Calculated properties

## MgHgTe2 (Pmn21)
r²SCAN+rVV10 results
mean Bader charge (Mg): 1.60 e
mean Bader charge (Hg): 0.19 e
mean Bader charge (Te): -0.89 e

## orthorhombic intermetallic La3Zn2Sn2 (No. 71)
DFT-r2SCAN results
calculated band gap with spin-orbit coupling: 0.00 eV

## cubic Ba4As2Se (No. 227)
r²SCAN+rVV10 results
quadrupole coupling size (As): 37.6 MHz
highest NQR line (As): 18.8 MHz
field gradient Vzz (Se): 0.00 ×10²¹ V/m²

## monoclinic silver nickel chloride (Ag5NiCl12) (No. 12)
r²SCAN+U+rVV10 results
energy above hull: 39 meV/atom
density: 4.16 g/cm³

## rhombohedral intermetallic Mg2MoNi9 (No. 160)
r²SCAN + spin-orbit coupling results
magnetic anisotropy constant: -0.024 MJ/m³
magnetic anisotropy energy: -0.0021 meV per magnetic atom
spin magnetisation: 0.13 T

## hexagonal TiTaCAs (No. 187)
DFT-r2SCAN results
mean Bader charge (Ti): 1.59 e
mean Bader charge (Ta): 1.62 e
mean Bader charge (C): -2.00 e
mean Bader charge (As): -1.21 e

## triclinic C15H18N2O2 (No. 1)
r²SCAN+rVV10 results
electrons per atom (filled shells, N 2p): 3.7
band centre from the valence band top (filled shells, N 2p): -5.87 eV

## hexagonal tin niobium oxide (SnNb3O6) (No. 193)
DFT-r2SCAN results
field gradient Vzz (Sn): -9.43 ×10²¹ V/m²
field gradient's asymmetry (Sn): 0.00
field gradient Vzz (O): 2.09 ×10²¹ V/m²
field gradient's asymmetry (O): 0.95
quadrupole coupling size (O): 1.29 MHz
highest NQR line (O): 0.345 MHz

## trigonal calcium nickel copper arsenide (Ca3Ni2Cu2As4) (No. 164)
DFT-r2SCAN results
electrons per atom (filled shells, As 4p): 4.4
band centre from the Fermi level (filled shells, As 4p): -3.32 eV

## tetragonal intermetallic Y5Co2Bi (No. 140)
DFT-r2SCAN results
electrons per atom (filled shells, Bi 6p): 3.9
band centre from the Fermi level (filled shells, Bi 6p): -2.97 eV

## orthorhombic thallium bismuth sulfide (Tl4Bi2S5) (No. 62)
r²SCAN shifted to the HSE06 gap + spin-orbit coupling results
refractive index at long wavelengths: 3.70
electronic permittivity: 13.7
refractive index at 589 nm: 4.38
birefringence at long wavelengths: 0.062
birefringence at 589 nm: 0.267
onset of direct absorption at 1 per μm: 1.19 eV

## Ba2Rh6SnAs (R-3)
DFT-r2SCAN results
shear modulus: 31.6 GPa
Young's modulus: 86.6 GPa
Poisson ratio: 0.37
density: 8.57 g/cm³
hydrostatic bulk modulus: 113 GPa
universal anisotropy index: 1.5

## Rb4NaCe3Se8 (R-3m)
r²SCAN+rVV10 results
site moments (Ce): 0.42 μB

## cubic intermetallic WCo7 (No. 225)
DFT-r2SCAN results
nearest neighbours (Co–Co): 2.51 Å
nearest neighbours (W–Co): 2.51 Å

## orthorhombic zirconium oxide (Zr2O3) (No. 62)
DFT-r2SCAN results
bulk over shear modulus: 1.64
longitudinal sound speed: 7.75 km/s
transverse sound speed: 4.49 km/s
mean sound speed: 4.98 km/s
Debye temperature: 664 K
minimum lattice thermal conductivity: 1.9 W/(m K)

## monoclinic ordered BeBr0.5Cl1.5 (No. 8)
r²SCAN+rVV10 shifted to the HSE06 gap results
refractive index at 589 nm (at 21° from a): 1.69
refractive index at 589 nm (at 49° from c): 1.71
refractive index at 589 nm (along b): 1.75